Simulation summary

crystal  space group  functional  E_form [eV atom⁻¹]
W10Re2GeSi  Pmma, no. 51  DFT-r2SCAN  -0.01
V6MoS14  P6_3/m, no. 176  r2SCAN+D4  -1.03